Calculated properties

a-InZnO (In:Zn = 1:1), O atom (bonded to 1 In and 2 Zn; to 2 In and 2 Zn without the defect; 2.78 Å from the defect) at interstitial H (charge -1; as a hydroxyl; nearest metals Zn at 2.5 Å, Zn at 2.5 Å, In at 2.6 Å, In at 2.9 Å and In at 3.1 Å) | DFT-r2SCAN (remark: such values missed their lab check; a learned potential made the glass; it may ionize in a larger cell; metals trap two of the electrons, and in HSE06 such forms are almost never as stable as charge +1; includes a lasting rearrangement of the glass) | quadrupole coupling C_Q of ¹⁷O: 3.72 MHz | field-gradient asymmetry η: 0.71
*CHCHCCH → *C<sub>2</sub>H<sub>2</sub> + *CHC on the Al-terminated (100) facet of NiAl | r²SCAN+rVV10//rev-vdW-DF2 (remark: not checked against measurements) | reaction energy (each species adsorbed separately): 0.16 eV
an O dangling bond (backed by two Hf) near the interface of amorphous HfO2 on monolayer MoS2, 1.5 Å into the amorphous HfO2 from interface 2, total charge 0, reaction: O-H + H′2 → O-H′ + HH′ | r²SCAN+rVV10 + harmonic transition-state theory (remark: one path at one site in one model; may include a change elsewhere in the stack; only H's modes are counted; no tunnelling; not checked against measurements) | kinetic isotope effect on the forward rate, hydrogen over deuterium (at 125 °C): 3.1 | kinetic isotope effect on the forward rate, hydrogen over deuterium (at 400 °C): 2.4 | kinetic isotope effect on the reverse rate, hydrogen over deuterium (at 125 °C): 3.3 | kinetic isotope effect on the reverse rate, hydrogen over deuterium (at 400 °C): 2.4
cubic InAl<sub>3</sub>As<sub>4</sub> [P-43m, No. 215], Rh-on-In substitution (RhIn), ordered phase of the alloy | DFT-HSE06 | distance from the Rh atom to its nearest neighbour, As (charge -1): 2.46 Å | displacement of the Rh atom from the lattice site (charge -1): 0.01 Å | distance from the Rh atom to its nearest neighbour, As (charge -2): 2.44 Å | displacement of the Rh atom from the lattice site (charge -2): 0.20 Å
post-reactive complex in the gas-phase reaction of SiF(NH<sub>2</sub>)<sub>3</sub> with NH<sub>3</sub> to give Si(NH<sub>2</sub>)<sub>4</sub> and HF, singlet state | r²SCAN-D4//ωB97X-D3(BJ) (remark: not checked against measurements) | enthalpy at 298 K relative to the separated reactants: 41.0 kJ/mol
(0001)-oriented β-Si<sub>3</sub>N<sub>4</sub> with surface concentrations of 6.0 × 10¹⁴ NH<sub>2</sub>/cm² and 6.0 × 10¹⁴ NH/cm², C atom (in a molecule with no bond to the surface; bonded to 2 H, N and C; one of 4 alike) of intact adsorbed Hf(NEtMe)4, areal coverage of 0.67 per square nanometer | HSE06 ΔSCF on r²SCAN+rVV10 geometries (remark: not checked against measurements) | core-level C 1s binding-energy shift (relative to C bonded to 2 H, N and C in gaseous Hf(NEtMe)4): -0.53 eV
hydroxylated MgO(111), with 13.1 bridging OH per nm², band of the C-H stretch of CH3 bonded to N (the 3rd highest in wavenumber of 3 such; 6 modes per cell) at the reacting site after the step O-H* + Hf(NMe2)4 → O-Hf(NMe2)3* + HNMe2, 0.9 nm² cell | r²SCAN+rVV10 (remark: not checked against measurements; the product may have lower forms) | infrared intensity (per cell, field normal to the surface): 10 km/mol
amorphous In-Zn oxide (In:Zn = 1:3), O atom (bonded to 1 In and 3 Zn; 3.53 Å from the defect) at interstitial H (charge -1; as a hydroxyl; nearest metals In at 2.4 Å, In at 2.5 Å, Zn at 2.6 Å, Zn at 2.8 Å and In at 3.0 Å) | DFT-r2SCAN (remark: such values missed their lab check; a learned potential made the glass; it may ionize in a larger cell; metals trap two of the electrons, and in HSE06 such forms are almost never as stable as charge +1) | quadrupole coupling C_Q of ¹⁷O: -2.01 MHz | field-gradient asymmetry η: 0.42
amorphous mixed oxide of indium, gallium and zinc in the atomic proportions 2:3:1, O atom (of a hydroxyl; neighbours Ga at 1.97 Å (which has 5 O), Ga at 1.97 Å (5 O); H at 0.974 Å; 0.97 Å from the defect) at interstitial H (charge +1; as a hydroxyl; nearest metals Ga at 2.4 Å, Ga at 2.5 Å, Ga at 2.9 Å, Ga at 2.9 Å and In at 3.4 Å) | HSE06 ΔSCF on r²SCAN geometries (remark: a learned potential made the glass; without the cell's charged background, about 0.2 eV higher per unit of positive charge) | core-level O 1s binding-energy shift (relative to its element's mean in the defect-free film): 1.48 eV
antipolar orthorhombic (Pbca) ZrO2 with Al on 12.5% of the cation sites and Mo on 6.25% of the cation sites, stress-free, one quasi-random Zr26Al4Mo2O64 cell | r²SCAN+rVV10 (remark: not checked against measurements; the monoclinic phase is strongly distorted) | energy relative to the monoclinic phase: 81.0 meV per formula unit
low-density non-crystalline InGaZnO<sub>4</sub> (mass density 4.75 g/cm³), In atom (neighbours O at 2.06, 2.18 and 2.18 Å; nearest metal Ga at 2.97 Å; 3.76 Å from the defect) with the most spin in its sphere at an O vacancy holding one H (charge 0; as H on metal; the missing O was bonded to 1 In, 1 Ga and 1 Zn; nearest metals In at 2.1 Å, Zn at 2.1 Å, Ga at 3.0 Å, Ga at 3.5 Å and Zn at 3.7 Å) | HSE06 on r²SCAN geometries (remark: not checked against measurements; a learned potential made the glass; this method's Ga and In couplings were 30 to 70% too small in two measured radicals; the isotropic part lacks core polarization; this form is never the stable one in HSE06) | isotropic ¹¹⁵In hyperfine coupling: 7314 MHz | principal ¹¹⁵In hyperfine value (smallest in size): 7204 MHz | principal ¹¹⁵In hyperfine value (middle in size): 7213 MHz | principal ¹¹⁵In hyperfine value (largest in size): 7527 MHz
amorphous mixed oxide of indium, gallium and zinc in the atomic proportions 4:1:1, Zn atom (bonded to 4 O; 3.98 Å from the defect) at an O vacancy (charge +2; the missing O was bonded to 2 In and 1 Ga; nearest metals Ga at 2.2 Å, In at 2.3 Å, In at 2.4 Å, Zn at 3.0 Å and In at 3.0 Å) | DFT-r2SCAN (remark: such values missed their lab check; a learned potential made the glass; includes a lasting rearrangement of the glass) | quadrupole coupling C_Q of ⁶⁷Zn: 15.2 MHz | field-gradient asymmetry η: 0.88